Simulation summary

- Pb2BeSnTe4 (space group P2/m): PBEsol density of states N(E) averaged over approximately EF ± 0.2 eV 0.095 states/eV per atom, Voigt–Reuss–Hill shear modulus 23.94 GPa, Hill Young's modulus EH 61.78 GPa, isotropic Poisson ratio (VRH) 0.290, polycrystalline P-wave velocity 3.278 km s⁻¹, isotropic aggregate VS 1.781 km s⁻¹
- VO2 (space group C2/m): MS0 density of states N(E) averaged over approximately EF ± 0.2 eV 0.238 states/eV per atom, spin polarisation near the Fermi level 100 %, largest local spin magnetic moment μ_spin 1.386 μ_B
- VMoSe4 (space group Cm): HSE06+D3(BJ) density of states N(E) averaged over approximately EF ± 0.2 eV 0.329 states/eV per atom
- TaRhAuZn (space group I-4m2): PBEsol density of states N(E) averaged over approximately EF ± 0.2 eV 0.893 states/eV per atom, ⟨vF⟩ 2.460 10⁵ m/s